DFT results

Within r2SCAN+SOC, a (100) slab of Ag2Al [P4/nmm, No. 129] (8.6 Å slab) is found to have a density of electronic states g(E) within roughly 0.2 eV on either side of the Fermi level of 0.332 states/eV per atom.